LaIr2SnP (P4/nmm) was studied in r2SCAN, where its number of electrons in occupied 5d states per La atom equals 2.2, its occupied La 5d band center relative to the Fermi level equals -3.08 eV, its number of electrons in occupied 4f states per La atom equals 0.2, its occupied La 4f band center relative to the Fermi level equals -2.13 eV, its number of electrons in occupied 5d states per Ir atom equals 8.0 and its occupied Ir 5d band center relative to the Fermi level equals -3.18 eV.
GdAlO3 perovskite (Pnma) was studied in r2SCAN, where its number of electrons in occupied 5d states per Gd atom equals 1.2, its centre of gravity of the occupied Gd 5d states with respect to the top of the valence band equals -2.57 eV, its number of electrons in occupied 4f states per Gd atom equals 7.1, its centre of gravity of the occupied Gd 4f states with respect to the top of the valence band equals -2.23 eV, its number of electrons in occupied 3p states per Al atom equals 0.7 and its centre of gravity of the occupied Al 3p states with respect to the top of the valence band equals -3.74 eV.
the Ta-V-W compound Ta5VW4 (P4/mmm, #123) was studied in r2SCAN, where its number of electrons in occupied 5d states per Ta atom equals 4.0, its occupied Ta 5d band center relative to the Fermi level equals -2.13 eV, its number of electrons in occupied 3d states per V atom equals 3.8, its occupied V 3d band center relative to the Fermi level equals -1.57 eV, its number of electrons in occupied 5d states per W atom equals 5.0 and its occupied W 5d band center relative to the Fermi level equals -2.06 eV.
Y3BiO6 (Cmc21) was studied in r2SCAN, where its number of electrons in occupied 2p states per O atom equals 5.0 and its centre of gravity of the occupied O 2p states with respect to the top of the valence band equals -2.69 eV.